Calculations on AuCu in R-3m with r2SCAN meta-GGA yield a calculated density of 14.57 g/cm³, a mean distance to the closest neighbouring atom of 2.670 Å, a unit-cell parameter a of 2.857 Å, a c-axis length of 12.60 Å and a shortest Au nearest-neighbor distance of 2.670 Å. When AuCu (tetra-auricupride, P4/mmm) is measured, the density is 15.03 g/cm³.
With r2SCAN meta-GGA, we obtain for cubic NiIn2 in Fm-3m a calculated density of 8.174 g/cm³, a mean distance to the closest neighbouring atom of 2.669 Å, a unit-cell parameter a of 6.165 Å and a mean distance between the nickel site and the 8 closest atoms of 2.669 Å.
Calculations on orthorhombic Sr4BiAs in Cmcm with r2SCAN meta-GGA yield a calculated density of 4.824 g/cm³, a mean distance to the closest neighbouring atom of 3.294 Å, a unit-cell parameter a of 7.058 Å, a length of lattice vector b of 17.45 Å, a c-axis length of 7.091 Å and a mean distance between the bismuth site and the 9 closest atoms of 3.515 Å.
Calculations on monoclinic BaAg2GeS2Te2 in C2 with HSE06 hybrid DFT yield a calculated density of 5.361 g/cm³, a mean distance to the closest neighbouring atom of 2.548 Å, a unit-cell parameter a of 10.02 Å, a length of lattice vector b of 8.460 Å, a c-axis length of 7.171 Å and an interaxial angle β in the conventional cell of 130.6 °.